single interstitial Ni atom in a-Ni₅₅W₄₅, optimized from starting points in the largest free-volume pockets, avg. over sites / RPBE on r²SCAN geometries (remark: the same calculation in r2SCAN missed its lab check; a learned potential made the glass; a lower path may be missing; single hops understate the barrier to diffusion) / lowest single-hop migration barrier: 1.54 eV
single interstitial Pd atom in a-Ni₅₅W₄₅, optimized from starting points in the largest free-volume pockets, avg. over sites / PBEsol on r²SCAN geometries (remark: the same calculation in r2SCAN missed its lab check; a learned potential made the glass; other atoms move most in some hops; single hops understate the barrier to diffusion) / lowest single-hop migration barrier: 2.36 eV
single interstitial Pd atom in a-Hf₄₁Si₁₁N₄₈, optimized from starting points in the largest free-volume pockets, avg. over sites / DFT (r2SCAN) (remark: this method missed its lab check; a learned potential made the glass; single hops understate the barrier to diffusion) / lowest single-hop migration barrier: 1.46 eV / E_sol at the saddle point of the easiest hop, referenced to bulk Pd: 0.95 eV
an extra Sn atom in amorphous Ir45Ta55, relaxed from the largest voids, mean over sites / RPBE on r²SCAN geometries (remark: the same calculation in r2SCAN missed its lab check; a learned potential made the glass; other atoms move most in some hops; single hops understate the barrier to diffusion) / lowest single-hop migration barrier: 1.49 eV
an extra Sn atom in amorphous Ru50Zr50, relaxed from the largest voids, mean over sites / RPBE on r²SCAN geometries (remark: the same calculation in r2SCAN missed its lab check; a learned potential made the glass; other atoms move most in some hops; single hops understate the barrier to diffusion) / lowest single-hop migration barrier: 1.26 eV
single interstitial Ge atom in a-ZrB₂, optimized from starting points in the largest free-volume pockets, avg. over sites / RPBE on r²SCAN geometries (remark: the same calculation in r2SCAN missed its lab check; a learned potential made the glass; single hops understate the barrier to diffusion) / lowest single-hop migration barrier: 1.74 eV / E_sol at the saddle point of the easiest hop, referenced to bulk Ge: 2.70 eV
single interstitial La atom in a-ZrB₂, optimized from starting points in the largest free-volume pockets, avg. over sites / DFT (r2SCAN) (remark: this method missed its lab check; a learned potential made the glass; other atoms move most in some hops; single hops understate the barrier to diffusion) / lowest single-hop migration barrier: 2.24 eV / E_sol at the saddle point of the easiest hop, referenced to bulk La: 4.30 eV
single interstitial Ga atom in a-Ni₅₅W₄₅, optimized from starting points in the largest free-volume pockets, avg. over sites / RPBE on r²SCAN geometries (remark: the same calculation in r2SCAN missed its lab check; a learned potential made the glass; other atoms move most in some hops; single hops understate the barrier to diffusion) / lowest single-hop migration barrier: 2.03 eV
single interstitial Si atom in a-Ir₄₅Ta₅₅, optimized from starting points in the largest free-volume pockets, avg. over sites / DFT (r2SCAN) (remark: this method missed its lab check; a learned potential made the glass; single hops understate the barrier to diffusion) / lowest single-hop migration barrier: 1.31 eV